DFT results

LaSb, (110)-oriented film, approximately 15 Å thick
functional: PBEsol
remark: doubtful
work function Φ: 3.6 eV

tetragonal Pt4Ag(100) slab (#87), 9.4 Å thick film
functional: r²SCAN+rVV10
work function Φ: 5.3 eV

hexagonal VSi2(11-20) slab, 9.8 Å thick film
functional: PBEsol
work function Φ: 4.4 eV
experiment: VSi2 (P6222): work function = 3.2 eV (298 K)

Ti6RuFe, (100)-oriented film, ~11 Å thick ({110} of the parent tetragonal lattice), outermost Fe replaced by Mn
functional: HSE06
work function Φ: 4.3 eV

InPd4Sb3, (010) film, about 11 Å thick (on the ordered crystal's own axes), with As for the outermost Sb
functional: HSE06
work function Φ: 5.0 eV

Ta5W4Ru, (110)-oriented film, approx. thickness 9 Å, Co instead of the outermost Ru
functional: HSEsol
work function Φ: 4.9 eV

orthorhombic PtSi2(001) slab (#58), 12.5 Å thick film
functional: HSE06
work function Φ: 4.8 eV

Hf2NbTe6 (C2/m), sheet, 1 layer
functional: rVV10
work function Φ: 4.8 eV

PdCu4 (C2/m), (010) surface, 5.5 Å film
functional: r²SCAN+rVV10
remark: doubtful
work function Φ: 4.7 eV

tetragonal HfTi2Si2(101) slab (#127), 10.5 Å thick film
functional: r2SCAN
work function Φ: 3.7 eV

monoclinic SrAu2Sn2(010) slab (#11), 9.2 Å thick film
functional: r2SCAN
work function Φ: 3.9 eV

tetragonal MoRu2Ni2(110) slab (#107), 3.7 Å thick film
functional: HISS
work function Φ: 4.7 eV

orthorhombic Sc6Au5Ga(010) slab (#65), 21.4 Å thick film
functional: r2SCAN
work function Φ: 3.8 eV

LaPdAuGe2, (100)-oriented film, thickness ≈ 9 Å, indices referred to the ordered cell
functional: PBEsol
work function Φ: 4.1 eV

orthorhombic CaPdZn2Ge(100) slab (#44), 6.2 Å thick film
functional: TASK
remark: doubtful: the cell's symmetry or starting geometry may have kept it from a lower structure
work function Φ: 3.6 eV

monoclinic K2NbCl2Br4(001) slab (#12), 11.8 Å thick film
functional: r2SCAN
work function Φ: 4.2 eV

tetragonal Ti2Pt(100) slab (#139), 6.3 Å thick film
functional: r2SCAN
work function Φ: 3.6 eV

monoclinic Au6Ag2Zn3(100) slab (#12), 9.2 Å thick film
functional: HSE03
work function Φ: 4.5 eV

BaCa2Mg (P4mm), (110) surface, 5.8 Å film
functional: PBEsol
work function Φ: 2.7 eV

tetragonal V2CoNi2Si4(100) slab (#107), 3.8 Å thick film
functional: PBEsol
work function Φ: 4.6 eV

rutile VO2(001) slab (#136), 7.0 Å thick film
functional: PBEsol
work function Φ: 4.7 eV
experiment: VO2 (P21/c): work function = 4.81 eV

Rh2AgSn2, (100) film, about 11 Å thick (on the ordered crystal's own axes), with Pd for the outermost Rh
functional: r2SCAN
work function Φ: 4.8 eV

Mg2YNi, (001)-oriented film, thickness ≈ 12 Å, indices referred to the ordered cell
functional: r2SCAN
work function Φ: 3.2 eV

tetragonal BaSrCa2Sb2O(100) slab (#107), 12.0 Å thick film
functional: r²SCAN+rVV10
work function Φ: 3.1 eV

cubic BaB6(311) slab (#221), 3.8 Å thick film
functional: PBEsol
work function Φ: 3.4 eV
experiment: BaB6 (Pm-3m): work function = 3.45 eV (Richardson work function, thermionic emission)

rhombohedral PtAg2Cu3(11-20) slab (#160), 4.1 Å thick film
functional: HSE06
work function Φ: 4.4 eV

Ti3S (Cmcm), (110) surface, 9.4 Å film
functional: HSE12
work function Φ: 3.2 eV

orthorhombic IrIn3(010) slab (#62), 4.2 Å thick film
functional: PBEsol
work function Φ: 4.0 eV

rhombohedral BaAuGa2(11-20) slab (#166), 4.4 Å thick film
functional: TM
work function Φ: 3.4 eV

rhombohedral Y2PtTe(11-20) slab (#166), 10.2 Å thick film
functional: r²SCAN+SOC
work function Φ: 3.4 eV

Mg2Ir3Zn6, (100)-oriented film, ≈9-Å-thick layer with the outermost Mg substituted by Cd, indices in the ordered crystal's lattice basis
functional: PBEsol
work function Φ: 4.3 eV

orthorhombic MnIr5(010) slab (#65), 17.0 Å thick film
functional: HSE06
remark: doubtful
work function Φ: 5.4 eV